{"compound": "cubic sodium tantalate", "method": "BLYP", "Poisson's ratio (Hill average)": 0.255, "longitudinal speed of sound in a polycrystal [km/s]": 7.169, "transverse speed of sound in a polycrystal [km/s]": 4.110, "elastic Debye temperature [K]": 580.4}
{"compound": "ZnIr2Ge", "space_group": "Fm-3m", "method": "PBEsol", "Poisson's ratio (Hill average)": 0.407, "longitudinal speed of sound in a polycrystal [km/s]": 4.427, "transverse speed of sound in a polycrystal [km/s]": 1.750, "elastic Debye temperature [K]": 246.6}